{"compound": "Ni(PF3)3 adsorbed on Ni/Si-terminated NiSi(010) (axes b < a < c)", "method": "rev-vdW-DF2", "remark": "the surface itself rearranges", "nearest surface Si distance from adsorbate Ni [Å]": 2.30, "shortest bond from adsorbate Ni to surface Ni [Å]": 2.62, "max. Ni-P bond length (adsorbate) [Å]": 2.12, "max. F-P bond length (adsorbate) [Å]": 1.59}